Simulation summary

- O interstitial near the amorphous HfO2/amorphous InGa3Zn2O8 interface, amorphous HfO2 layer, 0.7 Å away from interface 1, bonded to 1 oxygen when the charge is +2, and to 2 hafnium and 2 zinc when it is -2: r2SCAN meta-GGA (remark: one site in one model; a metastable level in HSE06; the glass itself may hold the carrier; includes a wider rearrangement of the stack; not converged with the cell's size; the same calculation in HSE06 missed its lab check) (0/-1) charge transition level above the a-InGa3Zn2O8 VBM 1.22 eV
- near-interface C_O plus H in an a-Al2O3/a-InGa3Zn2O8 stack, 1.8 Å into the a-InGa3Zn2O8 from interface 1: HISS (remark: one site in one model; a metastable level in HSE06; the glass itself may hold the carrier; includes a wider rearrangement of the stack; its depth differs with its charge; the same calculation in HSE06 missed its lab check) (+1/0) charge transition level above the a-InGa3Zn2O8 VBM 3.28 eV